Computed values

Q: What does PET-MAD-S 1.6 (machine-learned potential) give for Ba2Ag2BiAs in P-3m1 (2 + 2 superlattice)?
A: The heat of formation is -0.86 eV atom⁻¹.

Q: What does PBE give for Al2Si2Y in P-3m1, #164?
A: The heat of formation is -0.39 eV atom⁻¹.

Task: estimate the PET-MAD-S 1.6 (machine-learned potential) result for K2PtSSe in Pmmn, #59 (superlattice with a 2 + 2 repeat).
Answer: heat of formation -1.11 eV atom⁻¹

Task: estimate the PBE result for Si2TiZr in Pmn21, #31.
Answer: heat of formation -0.84 eV atom⁻¹